DFT results

| Formula | System | Method | Remark | Result |
|---|---|---|---|---|
| Al3Sc(111) slab with one Mo atom substituted at the Sc site 4.9 Å below its Al/Sc-terminated surface | - | BEEF-vdW on rescaled rev-vdW-DF2 geometries | the same calculation in rev-vdW-DF2 missed its lab check on pure metals | E_sub (Mo replacing Sc, solid Mo and Sc as references) 1.30 eV |
| single magnesium solute atom on a substitutional site 3.9 Å below the (100) surface of palladium | - | r2SCAN+rVV10 on rescaled rev-vdW-DF2 geometries | the same calculation in rev-vdW-DF2 missed its lab check on pure metals | E_sub (Mg replacing Pd, solid Mg and Pd as references) -2.13 eV |
| substitutional Zn at a top-layer Si site of the Si-terminated NiSi2(111) surface | - | RPBE on rescaled rev-vdW-DF2 geometries | the same calculation in rev-vdW-DF2 missed its lab check on pure metals | E_sub (Zn replacing Si, solid Zn and Si as references) -0.05 eV; E_seg (vs. equivalent site 4.6 Å deep, negative when this site is preferred) 0.20 eV |
| O substituting for one Si atom at a depth of 4.4 Å in Si-terminated C54 TiSi2(111) | cell edges a₀ < b₀ < c₀, O sits off the site in the optimized structure | BEEF-vdW on rescaled rev-vdW-DF2 geometries | the same calculation in rev-vdW-DF2 missed its lab check on pure metals; the clean surface is partly reconstructed | O_Si defect formation energy with chemical potentials from gas-phase H2O minus H2 for O and the elemental solid for Si 1.87 eV |
| Mo_Ta substitutional defect in amorphous TaC | average over sites | PBEsol on r2SCAN geometries | not checked against measurements; a learned potential made the glass | substitution energy relative to bulk Mo and bulk Ta 0.83 eV |
| single Zn_Si defect in the first atomic layer of Ni/Si-terminated NiSi(111) | axis convention b < a < c | BEEF-vdW on rescaled rev-vdW-DF2 geometries | the same calculation in rev-vdW-DF2 missed its lab check on pure metals | E_sub (Zn replacing Si, solid Zn and Si as references) 0.07 eV; E_seg (vs. equivalent site 4.9 Å deep, negative when this site is preferred) -0.52 eV |
| one tungsten atom incorporated on the tantalum sublattice of TaSi2 at 0.8 Å below the silicon-terminated (10-12) face | - | RPBE on rescaled rev-vdW-DF2 geometries | the same calculation in rev-vdW-DF2 missed its lab check on pure metals | E_sub (W replacing Ta, solid W and Ta as references) 0.39 eV; E_seg (vs. equivalent site 4.2 Å deep, negative when this site is preferred) -0.19 eV |
| Ga_Mo defect 3.1 Å beneath the Si-terminated surface of tetragonal MoSi2(112) | - | r2SCAN+rVV10 on rescaled rev-vdW-DF2 geometries | the same calculation in rev-vdW-DF2 missed its lab check on pure metals | reaction energy of Ga-for-Mo substitution by GaH3 gas, with 3/2 H2(g) and solid Mo as by-products 2.00 eV; E_seg (vs. equivalent site 5.0 Å deep, negative when this site is preferred) -0.54 eV |
| substitutional phosphorus impurity on a host site 2.3 Å below the stepped (10-15) face of ruthenium | - | RPBE on rescaled rev-vdW-DF2 geometries | the same calculation in rev-vdW-DF2 missed its lab check on pure metals | reaction energy of P-for-Ru substitution by PH3 gas, with 3/2 H2(g) and solid Ru as by-products 0.07 eV; E_seg (vs. equivalent site 3.9 Å deep, negative when this site is preferred) -0.59 eV |
| Ni_Si in IrSi(011) (Si termination, depth 2.7 Å) | axis convention b < a < c | r2SCAN+rVV10 on rescaled rev-vdW-DF2 geometries | the same calculation in rev-vdW-DF2 missed its lab check on pure metals | substitution energy E_sub (Ni from FM bulk Ni, Si to bulk Si) 3.01 eV; E_seg (vs. equivalent site 4.5 Å deep, negative when this site is preferred) 0.08 eV |
| As in place of one Si atom 0.4 Å below the Si-terminated NbSi2(10-12) surface | - | RPBE on rescaled rev-vdW-DF2 geometries | the same calculation in rev-vdW-DF2 missed its lab check on pure metals | reaction energy of As-for-Si substitution by AsH3 gas, with 3/2 H2(g) and solid Si as by-products -1.19 eV; E_seg (vs. equivalent site 4.1 Å deep, negative when this site is preferred) -1.18 eV |
| IrAl(110) slab with one Ti atom substituted at the Ir site 0.3 Å below its Al/Ir-terminated surface | - | RPBE on rescaled rev-vdW-DF2 geometries | the same calculation in rev-vdW-DF2 missed its lab check on pure metals | E_sub (Ti replacing Ir, solid Ti and Ir as references) 0.39 eV; E_seg (vs. equivalent site 4.4 Å deep, negative when this site is preferred) -1.15 eV |
| one oxygen atom substituting for nickel in the uppermost plane of the nickel-terminated (100) face of delta-Ni2Si | off-site relaxation of O, indices for a cell with b < a < c | r2SCAN+rVV10 on rescaled rev-vdW-DF2 geometries | the same calculation in rev-vdW-DF2 missed its lab check on pure metals; the clean slab may be magnetic | substitutional formation energy (O from H2O(g) − H2(g), Ni to ferromagnetic solid Ni) 0.36 eV |
| CoSi(100) slab with one Ta atom substituted at the Si site 0.6 Å below its Co/Si-terminated surface | - | RPBE on rescaled rev-vdW-DF2 geometries | the same calculation in rev-vdW-DF2 missed its lab check on pure metals; the clean slab may be magnetic | E_sub (Ta replacing Si, solid Ta and Si as references) 0.85 eV |
| single antimony solute atom on a substitutional site 1.2 Å below the (110) surface of rhodium | - | r2SCAN+rVV10 on rescaled rev-vdW-DF2 geometries | the same calculation in rev-vdW-DF2 missed its lab check on pure metals | reaction energy of Sb-for-Rh substitution by SbH3 gas, with 3/2 H2(g) and solid Rh as by-products -2.68 eV; E_seg (vs. equivalent site 5.2 Å deep, negative when this site is preferred) -0.80 eV |
| P in place of one Al atom 2.1 Å below the Al/Ru-terminated RuAl(110) surface | - | rev-vdW-DF2 | this method missed its lab check on pure metals | reaction energy of P-for-Al substitution by PH3 gas, with 3/2 H2(g) and solid Al as by-products -0.49 eV; E_seg (vs. equivalent site 4.2 Å deep, negative when this site is preferred) -0.03 eV |